We ran HSE06 on r²SCAN+rVV10 geometries on Li and Nb co-doped wurtzite GaN (4.17% and 4.17% of cation sites, respectively) (no applied stress, one quasirandom Ga44Li2Nb2N48 supercell, lowest-energy route found for polarity inversion of 48 f.u., path unconstrained) (remark: not checked against measurements) and found that its energy barrier for polarization reversal is 102.5 meV per formula unit.